* Ag15In4Bi in P4/mmm, neutral In vacancy (site 2 of 2), 40-atom cell, from the pure elements: r2SCAN+SOC (remark: doubtful: it includes the strain energy of another functional's geometry) defect formation enthalpy ΔHf 0.86 eV
* hexagonal Sc₃IrGa₂Al₃ in P-62m, no. 189, (10-10) surface, film thickness 5.7 Å: GGA-PBEsol surface energy per unit area 1.78 J/m^2
* hexagonal GdPt₂In in P6₃/mmc, no. 194: HISS net magnetization 1.83 Bohr magnetons per atom
* trigonal Na₆OTe₂ in P-3m1, no. 164, (10-10) surface, film thickness 17.6 Å: HSE12s ionisation energy 4.91 eV
* orthorhombic Y₅SbBi₄ in Immm, no. 71, (100) surface, film thickness 4.4 Å: r²SCAN surface energy per unit area 0.87 J/m^2
* rhombohedral V₂CS in R-3m, no. 166, Se_S, substitution level 1/7: TM density of electronic states g(E) within roughly 0.4 eV on either side of the Fermi level 0.681 states/eV per atom
* MgY2CoO6 in R-3, (11-20) surface, 8.1 Å film: HSE largest single-site spin moment (m_max) 2.325 μ_B
* Ti6CSb2 in P-62m, neutral N interstitial, 27-atom cell, from the pure elements: r2SCAN+SOC (remark: doubtful: it includes the strain energy of another functional's geometry) defect formation enthalpy ΔHf -1.82 eV
* trigonal ordered Cd₀.₇₅Zn₀.₂₅S₀.₁₂₅Se₀.₈₇₅ in P3m1, no. 156, neutral v_Se (site 4 of 7), 48-atom supercell: DD-r2SCANH calculated maximum bandgap in the neighbourhood of the Fermi energy 2.155 eV, calculated HOMO-LUMO gap 2.155 eV
* tetragonal ordered Zn₀.₅Hg₀.₅Ba₂CuO₄ in I4/mmm, no. 139: PBEsol+D3(BJ) density of electronic states g(E) within roughly 0.4 eV on either side of the Fermi level 0.101 states/eV per atom
* triclinic CaZrSiGeO₇ in P1, no. 1: r²SCAN mean atomic volume 13.0 Å³ per atom
* MgS in Pmmn, neutral Mg vacancy (site 2 of 2), 72-atom cell, S-rich: GGA-PBEsol defect formation enthalpy ΔHf 3.26 eV